1. Ni19Ge12 [C2]: r²SCAN, harmonic top of the phonon spectrum by r2SCAN 326 cm⁻¹, lowest phonon among the waves that double the cell (negative if imaginary) by r2SCAN 34 cm⁻¹, ratio of the lowest phonon gap's upper edge to its lower (1 if there is no gap) by r2SCAN 1, root-mean-square displacement of Ge along one axis at 0 K by r2SCAN 0.041 Å, mean frequency of Ge's vibrations by r2SCAN 173 cm⁻¹, mean force constant of Ge by r2SCAN 151 N/m
2. CoMnB₃ [Cmcm]: r²SCAN, harmonic top of the phonon spectrum by r2SCAN 892 cm⁻¹, lowest phonon among the waves that double the cell (negative if imaginary) by r2SCAN 87 cm⁻¹, ratio of the lowest phonon gap's upper edge to its lower (1 if there is no gap) by r2SCAN 1.25, harmonic heat capacity per volume at 298 K by r2SCAN 3.601 MJ/(m³·K)